{"compound": "the reaction IrCl* → Ir* + Cl* on Al/Ir-terminated IrAl(110) precovered with 3.9 I per nm²", "system": "1.02 nm² cell", "method": "rev-vdW-DF2", "r(Ir···Cl) of the scissile bond in the transition structure [Å]": 2.91, "magnitude of the imaginary frequency at the transition state in the rigid-slab approximation [cm⁻¹]": 85, "net QTAIM charge on the adsorbate in the transition state [e]": -1.49, "zero-point energy correction to the forward activation energy [eV]": -0.02}